Computed values

Compound & Symmetry & Case & Method & Result \\
\hline
WSeTe & - & sheet, +1.5% equibiaxial in-plane strain & MACE-MPA-0 (machine-learned potential) & energy relative to the unstrained structure 6.663 meV per atom; mean in-plane stress (σxx + σyy)/2 (negative in compression) 2.041 N/m \\
CdZnS2 & Ima2 & -4.5% biaxial strain in the (100) plane & Stillinger-Weber (force field) & energy relative to the unstrained structure 44.24 meV per atom; mean in-plane stress σ∥ (positive = tensile) -7.637 GPa \\